AlB2-type NbB2 (P6/mmm) was studied in DFT (PBEsol), where its formation energy equals -0.8 eV per atom. Experiment gives NbB2 (P6/mmm) a formation enthalpy of -246.9 kJ/mol, or -0.853 eV/atom (hexagonal).
Al2 In1 N3 (P-3m1) was studied in DFT (PBEsol), where its volume equals 10 Å³ per atom.